First-principles data

* hexagonal MoSi$_{2}$ (space group P6$_{2}$22, No. 180), temperature: 1600: PET-MAD, by classical dynamics mean linear thermal expansion from 300 K to 1600 K in dynamics under a universal potential 10.2 10⁻⁶/K